DFT results

We ran PBEsol on CdMg2S3 (space group I-4m2) and found that its density is 3.061 g/cm³, its mean distance to the nearest neighbour is 2.458 Å, its lattice constant a is 4.050 Å, its lattice constant c is 17.02 Å and its mean distance from the Mg site to its 4 nearest neighbours is 2.448 Å.

We ran r2SCAN on Cs2AuBr (space group Cmcm) and found that its density is 5.002 g/cm³, its mean distance to the nearest neighbour is 3.454 Å, its lattice constant a is 5.120 Å, its lattice constant b is 27.64 Å, its lattice constant c is 5.092 Å and its mean distance from the Br site to its 6 nearest neighbours is 3.614 Å.

We ran r2SCAN on Cs2Ga2SeTe3 (space group C2) and found that its density is 4.688 g/cm³, its mean distance to the nearest neighbour is 2.818 Å, its lattice constant b is 8.210 Å, its lattice constant c is 8.020 Å, its β of the conventional cell is 129.2 ° and its mean distance from the Cs site to its 4 nearest neighbours is 3.759 Å.

We ran PBEsol on Lu2CuAu (space group Fm-3m) and found that its density is 12.71 g/cm³, its mean distance to the nearest neighbour is 2.958 Å, its lattice constant a is 6.832 Å and its mean distance from the Lu site to its 8 nearest neighbours is 2.958 Å.

When Mg2SnS3O (space group Cm) is calculated with r2SCAN, the density is 3.090 g/cm³, the mean distance to the nearest neighbour is 2.237 Å, the lattice constant a is 14.47 Å, the lattice constant b is 3.652 Å, the lattice constant c is 5.802 Å and the β of the conventional cell is 101.6 °.

When LaScIr (space group P4/nmm) is calculated with r2SCAN, the density is 8.730 g/cm³, the mean distance to the nearest neighbour is 2.712 Å, the lattice constant a is 4.632 Å, the lattice constant c is 6.668 Å and the mean distance from the Ir site to its 5 nearest neighbours is 2.740 Å.

We ran r2SCAN on PbSc2RuO6 (space group R3) and found that its density is 6.473 g/cm³, its mean distance to the nearest neighbour is 2.062 Å, its lattice constant a is 5.479 Å, its lattice constant c is 14.63 Å and its mean distance from the Ru site to its 6 nearest neighbours is 2.030 Å.

When MgCuInS3 (space group Cm) is calculated with r2SCAN, the density is 3.808 g/cm³, the mean distance to the nearest neighbour is 2.360 Å, the lattice constant a is 13.09 Å, the lattice constant b is 3.970 Å, the lattice constant c is 5.529 Å and the β of the conventional cell is 114.9 °.

When LuAuO (space group P4/nmm) is calculated with r2SCAN, the density is 12.72 g/cm³, the mean distance to the nearest neighbour is 2.423 Å, the lattice constant a is 3.796 Å, the lattice constant c is 7.028 Å and the mean distance from the Lu site to its 4 nearest neighbours is 2.186 Å.

We ran r2SCAN on BaCoIrAs2 (space group F222) and found that its density is 8.741 g/cm³, its mean distance to the nearest neighbour is 2.595 Å, its mean distance from Ir to its 4 nearest neighbours is 2.397 Å and its mean distance from Co to its 4 nearest neighbours is 2.397 Å.

We ran r2SCAN on Al2In2NP2As (space group Pm) and found that its density is 4.386 g/cm³, its mean distance to the nearest neighbour is 2.211 Å, its lattice constant a is 6.265 Å, its lattice constant b is 3.906 Å, its lattice constant c is 6.722 Å and its β of the conventional cell is 90.83 °.

When ordered GaSb0.625As0.375 (space group I-4m2) is calculated with r2SCAN, the density is 5.449 g/cm³, the mean distance to the nearest neighbour is 2.536 Å, the lattice constant a is 8.431 Å, the lattice constant c is 11.93 Å, the mean distance from As to its 4 nearest neighbours is 2.512 Å and the mean distance from Sb to its 4 nearest neighbours is 2.626 Å.

We ran PBEsol on Nb5Zn (space group P-62m) and found that its density is 8.480 g/cm³, its mean distance to the nearest neighbour is 2.873 Å, its lattice constant a is 4.990 Å, its lattice constant c is 4.811 Å and its mean distance from the Nb site to its 12 nearest neighbours is 2.903 Å.

When CsGeTlCl6 (space group P312) is calculated with r2SCAN, the density is 3.236 g/cm³, the mean distance to the nearest neighbour is 2.720 Å, the lattice constant a is 6.892 Å, the lattice constant c is 7.768 Å and the mean distance from the Ge site to its 6 nearest neighbours is 2.682 Å.

We ran r2SCAN+D3(BJ) on TaNb2Te6H3 (space group Cm) and found that its density is 7.700 g/cm³, its mean distance to the nearest neighbour is 2.445 Å, its lattice constant a is 6.212 Å, its lattice constant b is 10.76 Å, its lattice constant c is 7.614 Å and its β of the conventional cell is 105.8 °.

When chalcopyrite In0.5Ga0.5Sb is calculated with r2SCAN, the density is 5.578 g/cm³, the mean distance to the nearest neighbour is 2.706 Å, the lattice constant a is 6.354 Å, the lattice constant c is 12.63 Å and the mean distance from Sb to its 4 nearest neighbours is 2.748 Å.

We ran r2SCAN on PdRh2 (space group P-3m1) and found that its density is 12.25 g/cm³, its mean distance to the nearest neighbour is 2.667 Å, its lattice constant a is 2.711 Å, its lattice constant c is 6.650 Å and its mean distance from the Pd site to its 12 nearest neighbours is 2.730 Å.

We ran r2SCAN on Ag2GeO3 (space group Cc) and found that its density is 6.229 g/cm³, its mean distance to the nearest neighbour is 1.900 Å, its lattice constant a is 5.732 Å, its lattice constant b is 11.56 Å, its lattice constant c is 5.590 Å and its β of the conventional cell is 104.5 °.

We ran r2SCAN on BaYPd2P2 (space group P-3m1) and found that its density is 6.453 g/cm³, its mean distance to the nearest neighbour is 2.681 Å, its lattice constant a is 4.185 Å, its lattice constant c is 8.500 Å and its mean distance from the Y site to its 12 nearest neighbours is 3.049 Å.

We ran r2SCAN on GaAl5P5Sb (space group P3m1) and found that its density is 3.052 g/cm³, its mean distance to the nearest neighbour is 2.389 Å, its lattice constant a is 3.948 Å, its lattice constant c is 19.40 Å and its mean distance from the P site to its 4 nearest neighbours is 2.394 Å.

When CsK3Zn2Se4 (space group Cm) is calculated with r2SCAN, the density is 3.695 g/cm³, the mean distance to the nearest neighbour is 2.851 Å, the lattice constant a is 15.20 Å, the lattice constant b is 6.499 Å, the lattice constant c is 7.144 Å and the β of the conventional cell is 117.4 °.

We ran r2SCAN on LaCd2 (space group Fd-3m) and found that its density is 7.729 g/cm³, its mean distance to the nearest neighbour is 3.197 Å, its lattice constant a is 8.551 Å and its mean distance from the Cd site to its 6 nearest neighbours is 3.023 Å.

When YHSeS (space group Pm) is calculated with HSE06+D3, the density is 3.574 g/cm³, the mean distance to the nearest neighbour is 2.081 Å, the lattice constant a is 5.497 Å, the lattice constant b is 4.090 Å, the lattice constant c is 8.306 Å and the β of the conventional cell is 90.19 °.

When ZnHfO3 (space group Amm2) is calculated with HSE06, the density is 5.683 g/cm³, the mean distance to the nearest neighbour is 1.956 Å, the lattice constant a is 3.275 Å, the lattice constant b is 5.739 Å, the lattice constant c is 9.075 Å and the mean distance from the Hf site to its 4 nearest neighbours is 1.943 Å.